Relaxed structures from a DFT study of a neutral Pb atom on Si's site in clean Si(001)-2×1, strained by +1.5% in its plane

They can include metastable forms and reference structures, such as a clean host or a free molecule. Learned potentials proposed many of the starting structures, and made any amorphous part.

A slab (H32PbSi223), relaxed in r2SCAN+rVV10 with the first 64 atoms held:
256
Lattice="15.6054 0 0 0 15.6054 0 0 0 30" pbc="T T F"
H 1.144 1.951 6
H 2.758 1.951 6
H 5.045 1.951 6
H 6.659 1.951 6
H 8.946 1.951 6
H 10.56 1.951 6
H 12.848 1.951 6
H 14.462 1.951 6
H 1.144 5.852 6
H 2.758 5.852 6
H 5.045 5.852 6
H 6.659 5.852 6
H 8.946 5.852 6
H 10.56 5.852 6
H 12.848 5.852 6
H 14.462 5.852 6
H 1.144 9.753 6
H 2.758 9.753 6
H 5.045 9.753 6
H 6.659 9.753 6
H 8.946 9.753 6
H 10.56 9.753 6
H 12.848 9.753 6
H 14.462 9.753 6
H 1.144 13.655 6
H 2.758 13.655 6
H 5.045 13.655 6
H 6.659 13.655 6
H 8.946 13.655 6
H 10.56 13.655 6
H 12.848 13.655 6
H 14.462 13.655 6
Si 0 1.951 6.955
Si 3.901 1.951 6.955
Si 7.803 1.951 6.955
Si 11.704 1.951 6.955
Si 0 5.852 6.955
Si 3.901 5.852 6.955
Si 7.803 5.852 6.955
Si 11.704 5.852 6.955
Si 0 9.753 6.955
Si 3.901 9.753 6.955
Si 7.803 9.753 6.955
Si 11.704 9.753 6.955
Si 0 13.655 6.955
Si 3.901 13.655 6.955
Si 7.803 13.655 6.955
Si 11.704 13.655 6.955
Si 0 0 8.3
Si 3.901 0 8.3
Si 7.803 0 8.3
Si 11.704 0 8.3
Si 0 3.901 8.3
Si 3.901 3.901 8.3
Si 7.803 3.901 8.3
Si 11.704 3.901 8.3
Si 0 7.803 8.3
Si 3.901 7.803 8.3
Si 7.803 7.803 8.3
Si 11.704 7.803 8.3
Si 0 11.704 8.3
Si 3.901 11.704 8.3
Si 7.803 11.704 8.3
Si 11.704 11.704 8.3
Si 1.95 0 9.633
Si 5.853 0 9.647
Si 9.753 0 9.638
Si 13.654 0 9.647
Si 1.951 3.9 9.638
Si 5.852 3.901 9.647
Si 9.754 3.901 9.639
Si 13.655 3.901 9.647
Si 1.95 7.803 9.637
Si 5.852 7.803 9.647
Si 9.753 7.803 9.639
Si 13.654 7.803 9.647
Si 1.951 11.705 9.638
Si 5.852 11.705 9.647
Si 9.754 11.704 9.639
Si 13.655 11.705 9.647
Si 1.95 1.946 10.973
Si 5.853 1.95 10.995
Si 9.754 1.95 10.979
Si 13.654 1.95 10.995
Si 1.951 5.852 10.976
Si 5.852 5.852 10.994
Si 9.754 5.852 10.98
Si 13.655 5.852 10.994
Si 1.951 9.753 10.976
Si 5.852 9.754 10.994
Si 9.754 9.753 10.98
Si 13.655 9.754 10.994
Si 1.95 13.659 10.973
Si 5.853 13.655 10.995
Si 9.754 13.656 10.979
Si 13.654 13.655 10.995
Si 0.011 1.946 12.326
Si 3.889 1.944 12.324
Si 7.814 1.95 12.332
Si 11.694 1.95 12.333
Si 0.01 5.851 12.328
Si 3.891 5.852 12.328
Si 7.812 5.851 12.331
Si 11.696 5.852 12.331
Si 0.01 9.754 12.328
Si 3.891 9.754 12.328
Si 7.812 9.754 12.331
Si 11.695 9.754 12.331
Si 0.011 13.659 12.326
Si 3.889 13.662 12.324
Si 7.814 13.655 12.332
Si 11.694 13.656 12.333
Si 0.018 0 13.676
Si 3.894 0 13.678
Si 7.822 0 13.678
Si 11.696 0 13.68
Si 0.015 3.897 13.666
Si 3.876 3.894 13.661
Si 7.813 3.901 13.676
Si 11.687 3.902 13.676
Si 0.017 7.802 13.671
Si 3.89 7.803 13.672
Si 7.818 7.802 13.673
Si 11.697 7.803 13.676
Si 0.015 11.708 13.666
Si 3.876 11.712 13.661
Si 7.813 11.704 13.676
Si 11.687 11.704 13.676
Si 1.956 0 15.05
Si 5.861 0 14.996
Si 13.662 0 14.996
Si 1.947 3.899 15.045
Si 5.834 3.886 14.972
Si 13.659 3.893 14.978
Si 1.954 7.803 15.046
Si 5.854 7.803 14.987
Si 9.757 7.803 15.046
Si 13.663 7.803 14.99
Si 1.946 11.706 15.044
Si 5.834 11.719 14.972
Si 13.659 11.712 14.978
Si 9.759 0 15.054
Si 9.75 3.905 15.054
Si 9.75 11.7 15.054
Si 5.856 1.951 16.327
Si 13.66 1.954 16.324
Si 5.832 5.832 16.295
Si 13.667 5.839 16.307
Si 5.832 9.773 16.295
Si 13.667 9.766 16.307
Si 5.856 13.654 16.327
Si 13.66 13.651 16.325
Si 1.953 1.952 16.405
Si 9.757 1.954 16.409
Si 1.948 5.851 16.401
Si 9.752 5.861 16.411
Si 9.752 9.745 16.411
Si 1.948 9.754 16.401
Si 1.953 13.653 16.405
Si 9.757 13.651 16.409
Si 3.947 1.95 17.71
Si 7.766 1.955 17.716
Si 11.753 1.956 17.711
Si 15.567 1.953 17.711
Si 7.729 5.83 17.678
Si 11.767 5.841 17.693
Si 3.94 5.851 17.705
Si 15.564 5.85 17.71
Si 3.94 9.753 17.705
Si 7.729 9.776 17.677
Si 11.767 9.763 17.693
Si 15.564 9.756 17.709
Si 11.753 13.648 17.711
Si 3.947 13.655 17.71
Si 7.766 13.651 17.716
Si 15.567 13.653 17.711
Si 7.496 7.803 18.933
Si 11.759 -0.001 19.047
Si 3.988 3.904 19.05
Si 11.894 7.802 18.991
Si 3.988 11.701 19.05
Si 3.944 0 19.056
Si 7.735 0 19.057
Si 15.528 0 19.052
Si 7.769 3.908 19.066
Si 11.796 3.908 19.061
Si 15.574 3.903 19.06
Si 3.901 7.803 19.055
Si 15.531 7.803 19.054
Si 7.769 11.698 19.066
Si 11.796 11.697 19.061
Si 15.574 11.703 19.06
Si 1.924 0 20.269
Si 9.751 -0.001 20.263
Si 1.989 3.901 20.27
Si 9.792 3.85 20.278
Si 1.907 7.803 20.271
Pb 9.651 7.802 20.314
Si 1.989 11.704 20.27
Si 9.792 11.753 20.278
Si 5.834 -0.001 20.519
Si 13.636 -0.001 20.522
Si 5.88 3.902 20.524
Si 13.689 3.902 20.53
Si 5.757 7.803 20.533
Si 13.672 7.802 20.544
Si 5.88 11.704 20.524
Si 13.689 11.704 20.53
Si 9.778 1.914 21.578
Si 1.959 1.951 21.585
Si 1.951 5.851 21.584
Si 1.951 9.754 21.585
Si 1.959 13.655 21.585
Si 9.777 13.689 21.578
Si 9.76 5.634 21.78
Si 9.761 9.969 21.779
Si 13.658 1.949 21.918
Si 5.862 1.951 21.911
Si 5.846 5.848 21.926
Si 13.656 5.846 21.935
Si 5.846 9.758 21.926
Si 13.656 9.76 21.935
Si 5.863 13.654 21.911
Si 13.658 13.656 21.917
Si 0.13 1.846 23.123
Si 7.95 1.867 23.092
Si 3.79 2.054 23.123
Si 11.591 2.066 23.137
Si 3.772 5.747 23.13
Si 0.13 5.949 23.131
Si 0.13 9.654 23.132
Si 3.773 9.86 23.131
Si 11.591 13.542 23.136
Si 3.789 13.553 23.123
Si 7.949 13.738 23.093
Si 0.13 13.757 23.123
Si 11.627 5.722 23.234
Si 7.866 5.938 23.248
Si 7.867 9.667 23.247
Si 11.628 9.886 23.235
Si 2.91 0.001 23.85
Si 10.723 0.002 23.83
Si 1.009 3.896 23.857
Si 8.797 3.921 23.912
Si 2.899 7.804 23.858
Si 10.736 7.804 23.906
Si 1.009 11.708 23.858
Si 8.797 11.685 23.913
Si 0.685 -0.001 24.537
Si 8.498 0 24.502
Si 3.234 3.897 24.543
Si 0.676 7.802 24.541
Si 3.234 11.71 24.544
Si 8.504 7.803 24.578
Si 11.056 3.861 24.653
Si 11.057 11.747 24.653

A slab (H32PbSi223), relaxed in r2SCAN+rVV10 with the first 64 atoms held:
256
Lattice="15.6054 0 0 0 15.6054 0 0 0 30" pbc="T T F"
H 1.144 1.951 6
H 2.758 1.951 6
H 5.045 1.951 6
H 6.659 1.951 6
H 8.946 1.951 6
H 10.56 1.951 6
H 12.848 1.951 6
H 14.462 1.951 6
H 1.144 5.852 6
H 2.758 5.852 6
H 5.045 5.852 6
H 6.659 5.852 6
H 8.946 5.852 6
H 10.56 5.852 6
H 12.848 5.852 6
H 14.462 5.852 6
H 1.144 9.753 6
H 2.758 9.753 6
H 5.045 9.753 6
H 6.659 9.753 6
H 8.946 9.753 6
H 10.56 9.753 6
H 12.848 9.753 6
H 14.462 9.753 6
H 1.144 13.655 6
H 2.758 13.655 6
H 5.045 13.655 6
H 6.659 13.655 6
H 8.946 13.655 6
H 10.56 13.655 6
H 12.848 13.655 6
H 14.462 13.655 6
Si 0 1.951 6.955
Si 3.901 1.951 6.955
Si 7.803 1.951 6.955
Si 11.704 1.951 6.955
Si 0 5.852 6.955
Si 3.901 5.852 6.955
Si 7.803 5.852 6.955
Si 11.704 5.852 6.955
Si 0 9.753 6.955
Si 3.901 9.753 6.955
Si 7.803 9.753 6.955
Si 11.704 9.753 6.955
Si 0 13.655 6.955
Si 3.901 13.655 6.955
Si 7.803 13.655 6.955
Si 11.704 13.655 6.955
Si 0 0 8.3
Si 3.901 0 8.3
Si 7.803 0 8.3
Si 11.704 0 8.3
Si 0 3.901 8.3
Si 3.901 3.901 8.3
Si 7.803 3.901 8.3
Si 11.704 3.901 8.3
Si 0 7.803 8.3
Si 3.901 7.803 8.3
Si 7.803 7.803 8.3
Si 11.704 7.803 8.3
Si 0 11.704 8.3
Si 3.901 11.704 8.3
Si 7.803 11.704 8.3
Si 11.704 11.704 8.3
Si 5.853 -0.001 9.648
Si 9.753 -0.001 9.64
Si 1.949 3.9 9.639
Si 5.852 3.901 9.648
Si 9.753 3.901 9.64
Si 13.656 3.9 9.646
Si 1.95 7.804 9.639
Si 5.852 7.803 9.648
Si 9.754 7.803 9.64
Si 13.656 7.803 9.646
Si 1.948 11.709 9.635
Si 5.853 11.705 9.648
Si 9.752 11.705 9.64
Si 13.657 11.708 9.643
Si 1.949 15.601 9.635
Si 13.657 15.601 9.643
Si 1.943 1.943 10.97
Si 5.852 1.949 10.995
Si 9.754 1.949 10.981
Si 13.662 1.944 10.986
Si 1.949 5.852 10.979
Si 5.85 5.852 10.995
Si 9.755 5.852 10.981
Si 13.657 5.852 10.993
Si 1.943 9.761 10.97
Si 5.852 9.755 10.995
Si 9.754 9.755 10.981
Si 13.662 9.76 10.985
Si 1.951 13.655 10.982
Si 5.852 13.655 10.997
Si 9.753 13.655 10.983
Si 13.655 13.655 10.996
Si 0.009 1.947 12.332
Si 3.881 1.937 12.316
Si 11.707 1.938 12.317
Si 7.811 1.951 12.336
Si 0.009 5.852 12.334
Si 3.889 5.852 12.33
Si 7.811 5.852 12.331
Si 11.699 5.852 12.33
Si 0.009 9.756 12.331
Si 3.881 9.768 12.315
Si 7.811 9.752 12.336
Si 11.707 9.767 12.316
Si 0.009 13.655 12.334
Si 3.893 13.654 12.335
Si 7.811 13.655 12.336
Si 11.695 13.655 12.335
Si 0.009 -0.002 13.681
Si 3.883 -0.001 13.679
Si 7.811 0 13.683
Si 11.689 0 13.679
Si 0.018 3.898 13.677
Si 3.873 3.882 13.652
Si 7.819 3.905 13.679
Si 11.714 3.883 13.654
Si 0.01 7.805 13.678
Si 3.865 7.824 13.651
Si 7.812 7.799 13.68
Si 11.707 7.822 13.652
Si 0.017 11.705 13.679
Si 3.892 11.705 13.681
Si 7.819 11.703 13.682
Si 11.697 11.705 13.68
Si 5.845 0.001 15
Si 13.65 -0.002 14.999
Si 5.83 3.877 14.962
Si 9.786 3.879 15.019
Si 13.664 3.898 14.996
Si 5.818 7.829 14.961
Si 9.779 7.825 15.019
Si 13.652 7.806 14.996
Si 5.857 11.703 15.001
Si 13.662 11.705 14.998
Si 9.75 0.001 15.054
Si 1.953 3.899 15.052
Si 1.945 7.804 15.052
Si 1.955 11.705 15.054
Si 9.758 11.703 15.054
Si 1.946 15.604 15.054
Si 5.673 5.853 16.207
Si 13.657 1.949 16.332
Si 5.846 1.951 16.337
Si 9.926 5.852 16.297
Si 13.683 5.852 16.329
Si 5.848 9.753 16.339
Si 13.657 9.755 16.331
Si 5.852 13.655 16.336
Si 13.656 13.654 16.334
Si 1.949 1.949 16.411
Si 9.755 1.951 16.414
Si 1.929 5.851 16.414
Si 1.95 9.754 16.411
Si 9.756 9.753 16.415
Si 1.951 13.654 16.414
Si 9.754 13.655 16.413
Si 3.939 1.947 17.721
Si 7.759 1.902 17.722
Si 11.748 1.947 17.716
Si 15.564 1.947 17.719
Si 3.899 5.851 17.721
Pb 7.756 5.859 17.732
Si 11.798 5.85 17.718
Si 15.566 5.851 17.723
Si 3.939 9.758 17.722
Si 7.761 9.802 17.725
Si 11.749 9.759 17.717
Si 15.564 9.753 17.718
Si 3.943 13.653 17.721
Si 7.762 13.657 17.723
Si 11.746 13.653 17.719
Si 15.564 13.655 17.721
Si 15.572 -0.001 19.069
Si 3.937 3.894 19.07
Si 11.736 3.895 19.063
Si 15.521 3.896 19.064
Si 3.991 7.808 19.063
Si 11.792 7.81 19.057
Si 15.575 7.805 19.068
Si 3.933 11.705 19.073
Si 7.716 11.73 19.071
Si 11.735 11.705 19.07
Si 15.52 11.702 19.063
Si 3.985 15.602 19.066
Si 7.769 15.583 19.076
Si 11.788 15.603 19.061
Si 7.71 3.721 19.195
Si 7.774 7.99 19.209
Si 1.985 -0.001 20.286
Si 9.792 0.006 20.288
Si 1.917 3.897 20.285
Si 9.74 3.877 20.321
Si 1.99 7.807 20.285
Si 9.823 7.846 20.329
Si 1.913 11.704 20.286
Si 9.719 11.713 20.291
Si 13.622 3.894 20.533
Si 13.684 7.804 20.532
Si 5.817 11.706 20.544
Si 13.623 11.701 20.532
Si 5.876 15.602 20.543
Si 13.681 15.603 20.531
Si 5.794 3.865 20.584
Si 5.855 7.838 20.583
Si 1.953 1.947 21.606
Si 9.782 1.938 21.637
Si 1.953 5.852 21.594
Si 9.751 5.86 21.595
Si 1.954 9.756 21.606
Si 9.78 9.788 21.648
Si 1.945 13.655 21.601
Si 9.753 13.665 21.6
Si 13.652 1.943 21.932
Si 13.652 5.849 21.919
Si 5.855 5.851 21.935
Si 13.657 9.753 21.931
Si 5.845 13.654 21.939
Si 13.647 13.652 21.922
Si 5.83 1.925 21.971
Si 5.831 9.775 21.971
Si 0.12 2.05 23.138
Si 0.121 5.749 23.128
Si 7.932 5.753 23.141
Si 3.775 5.948 23.14
Si 11.579 5.942 23.131
Si 0.122 9.858 23.141
Si 7.926 13.547 23.145
Si 0.11 13.551 23.134
Si 11.576 13.742 23.135
Si 3.761 1.823 23.175
Si 11.599 1.816 23.18
Si 7.928 2.041 23.153
Si 3.763 9.662 23.173
Si 11.61 9.651 23.191
Si 7.923 9.868 23.164
Si 3.765 13.752 23.151
Si 2.894 3.892 23.871
Si 10.714 3.879 23.87
Si 0.996 7.802 23.865
Si 8.806 7.811 23.874
Si 2.871 11.708 23.889
Si 10.711 11.69 23.893
Si 0.986 15.598 23.874
Si 8.811 15.593 23.882
Si 0.669 3.903 24.546
Si 8.49 3.9 24.547
Si 3.215 7.793 24.559
Si 11.031 7.782 24.56
Si 0.644 11.709 24.561
Si 8.476 11.712 24.585
Si 3.201 15.585 24.581
Si 11.035 15.57 24.585

A slab (H32PbSi223), relaxed in r2SCAN+rVV10 with the first 64 atoms held:
256
Lattice="15.6054 0 0 0 15.6054 0 0 0 30" pbc="T T F"
H 1.144 1.951 6
H 2.758 1.951 6
H 5.045 1.951 6
H 6.659 1.951 6
H 8.946 1.951 6
H 10.56 1.951 6
H 12.848 1.951 6
H 14.462 1.951 6
H 1.144 5.852 6
H 2.758 5.852 6
H 5.045 5.852 6
H 6.659 5.852 6
H 8.946 5.852 6
H 10.56 5.852 6
H 12.848 5.852 6
H 14.462 5.852 6
H 1.144 9.753 6
H 2.758 9.753 6
H 5.045 9.753 6
H 6.659 9.753 6
H 8.946 9.753 6
H 10.56 9.753 6
H 12.848 9.753 6
H 14.462 9.753 6
H 1.144 13.655 6
H 2.758 13.655 6
H 5.045 13.655 6
H 6.659 13.655 6
H 8.946 13.655 6
H 10.56 13.655 6
H 12.848 13.655 6
H 14.462 13.655 6
Si 0 1.951 6.955
Si 3.901 1.951 6.955
Si 7.803 1.951 6.955
Si 11.704 1.951 6.955
Si 0 5.852 6.955
Si 3.901 5.852 6.955
Si 7.803 5.852 6.955
Si 11.704 5.852 6.955
Si 0 9.753 6.955
Si 3.901 9.753 6.955
Si 7.803 9.753 6.955
Si 11.704 9.753 6.955
Si 0 13.655 6.955
Si 3.901 13.655 6.955
Si 7.803 13.655 6.955
Si 11.704 13.655 6.955
Si 0 0 8.3
Si 3.901 0 8.3
Si 7.803 0 8.3
Si 11.704 0 8.3
Si 0 3.901 8.3
Si 3.901 3.901 8.3
Si 7.803 3.901 8.3
Si 11.704 3.901 8.3
Si 0 7.803 8.3
Si 3.901 7.803 8.3
Si 7.803 7.803 8.3
Si 11.704 7.803 8.3
Si 0 11.704 8.3
Si 3.901 11.704 8.3
Si 7.803 11.704 8.3
Si 11.704 11.704 8.3
Si 5.853 -0.001 9.648
Si 9.752 -0.001 9.64
Si 1.95 3.9 9.639
Si 5.852 3.901 9.648
Si 9.754 3.901 9.64
Si 13.656 3.9 9.646
Si 1.949 7.804 9.639
Si 5.852 7.803 9.648
Si 9.753 7.803 9.64
Si 13.656 7.804 9.647
Si 1.949 11.709 9.635
Si 5.853 11.705 9.648
Si 9.753 11.705 9.64
Si 13.657 11.708 9.643
Si 1.948 15.6 9.635
Si 13.657 15.601 9.643
Si 1.943 1.943 10.97
Si 5.852 1.949 10.995
Si 9.754 1.949 10.981
Si 13.662 1.944 10.986
Si 1.949 5.852 10.979
Si 5.85 5.852 10.995
Si 9.755 5.852 10.981
Si 13.657 5.852 10.993
Si 1.943 9.761 10.97
Si 5.852 9.755 10.995
Si 9.753 9.755 10.981
Si 13.662 9.76 10.986
Si 1.951 13.655 10.982
Si 5.852 13.655 10.997
Si 9.753 13.655 10.983
Si 13.655 13.655 10.996
Si 0.009 1.948 12.331
Si 3.88 1.936 12.315
Si 11.707 1.937 12.316
Si 7.811 1.951 12.336
Si 0.009 5.851 12.334
Si 3.89 5.852 12.33
Si 7.811 5.851 12.331
Si 11.699 5.853 12.33
Si 0.009 9.757 12.332
Si 3.881 9.767 12.316
Si 7.811 9.753 12.336
Si 11.707 9.767 12.316
Si 0.009 13.654 12.334
Si 3.893 13.655 12.335
Si 7.811 13.654 12.336
Si 11.696 13.655 12.335
Si 0.017 -0.001 13.679
Si 3.892 -0.001 13.681
Si 7.819 0 13.682
Si 11.697 0 13.68
Si 0.01 3.898 13.678
Si 3.865 3.881 13.651
Si 7.812 3.905 13.68
Si 11.707 3.883 13.652
Si 0.018 7.805 13.677
Si 3.873 7.823 13.653
Si 7.82 7.798 13.679
Si 11.714 7.822 13.654
Si 0.009 11.705 13.681
Si 3.883 11.706 13.679
Si 7.811 11.703 13.683
Si 11.689 11.705 13.679
Si 5.857 0.001 15.001
Si 5.818 3.875 14.961
Si 9.778 3.879 15.019
Si 13.652 3.898 14.995
Si 5.83 7.827 14.962
Si 9.786 7.825 15.019
Si 13.664 7.805 14.996
Si 5.845 11.703 15
Si 13.65 11.705 14.998
Si 13.662 15.604 14.998
Si 1.955 -0.001 15.054
Si 9.758 0.001 15.054
Si 1.945 3.9 15.053
Si 1.953 7.805 15.052
Si 1.946 11.706 15.054
Si 9.75 11.703 15.054
Si 5.673 5.851 16.208
Si 13.657 1.949 16.331
Si 5.848 1.951 16.339
Si 9.926 5.851 16.296
Si 13.683 5.852 16.33
Si 5.847 9.753 16.337
Si 13.657 9.755 16.331
Si 5.852 13.654 16.337
Si 13.655 13.655 16.335
Si 1.95 1.95 16.411
Si 9.756 1.951 16.414
Si 1.929 5.853 16.414
Si 1.949 9.755 16.411
Si 9.756 9.753 16.415
Si 1.951 13.656 16.414
Si 9.754 13.655 16.413
Si 3.939 1.946 17.722
Si 7.761 1.903 17.725
Si 11.748 1.944 17.716
Si 15.564 1.952 17.718
Pb 7.756 5.847 17.732
Si 3.898 5.853 17.722
Si 11.797 5.853 17.718
Si 15.566 5.853 17.723
Si 3.939 9.757 17.721
Si 7.759 9.803 17.722
Si 11.748 9.756 17.716
Si 15.564 9.757 17.718
Si 3.943 13.656 17.722
Si 7.762 13.653 17.723
Si 11.746 13.656 17.719
Si 15.564 13.656 17.721
Si 15.52 0.003 19.063
Si 3.991 3.895 19.063
Si 11.792 3.894 19.057
Si 15.575 3.9 19.068
Si 3.937 7.809 19.07
Si 11.736 7.808 19.063
Si 15.52 7.808 19.064
Si 3.986 11.706 19.066
Si 7.769 11.727 19.076
Si 11.788 11.705 19.061
Si 15.572 11.705 19.069
Si 3.933 15.604 19.073
Si 7.715 15.58 19.071
Si 11.735 15.604 19.069
Si 7.773 3.715 19.209
Si 7.71 7.985 19.196
Si 1.913 0 20.286
Si 1.989 3.897 20.285
Si 9.822 3.858 20.329
Si 1.917 7.808 20.285
Si 9.74 7.827 20.321
Si 1.985 11.705 20.285
Si 9.792 11.698 20.288
Si 9.719 15.597 20.29
Si 13.623 0.003 20.532
Si 13.684 3.9 20.531
Si 13.622 7.809 20.532
Si 5.876 11.708 20.543
Si 13.682 11.707 20.531
Si 5.817 15.602 20.544
Si 5.855 3.867 20.583
Si 5.794 7.838 20.584
Si 1.953 1.948 21.606
Si 9.779 1.916 21.648
Si 9.75 5.844 21.595
Si 1.952 5.852 21.593
Si 1.953 9.757 21.606
Si 9.783 9.766 21.638
Si 9.753 13.645 21.6
Si 1.945 13.655 21.6
Si 13.657 1.951 21.931
Si 5.854 5.853 21.935
Si 13.652 5.855 21.919
Si 13.652 9.76 21.932
Si 5.845 13.655 21.939
Si 13.647 13.658 21.921
Si 5.83 1.929 21.971
Si 5.83 9.779 21.972
Si 0.122 1.844 23.141
Si 3.774 5.758 23.139
Si 11.578 5.764 23.13
Si 7.931 5.949 23.141
Si 0.12 5.954 23.128
Si 0.12 9.653 23.138
Si 3.764 13.559 23.15
Si 11.576 13.569 23.135
Si 0.11 13.757 23.133
Si 7.926 13.761 23.145
Si 7.922 1.835 23.165
Si 3.763 2.043 23.174
Si 11.61 2.055 23.19
Si 7.928 9.662 23.154
Si 3.761 9.883 23.175
Si 11.6 9.889 23.18
Si 10.711 0.016 23.893
Si 0.994 3.901 23.865
Si 8.805 3.891 23.874
Si 2.893 7.815 23.872
Si 10.714 7.826 23.871
Si 0.986 11.709 23.873
Si 8.811 11.715 23.882
Si 2.871 15.603 23.889
Si 0.668 7.8 24.546
Si 8.489 7.803 24.548
Si 3.214 3.913 24.559
Si 11.03 3.923 24.559
Si 3.201 11.726 24.582
Si 11.035 11.741 24.585
Si 0.644 15.598 24.561
Si 8.476 15.596 24.584
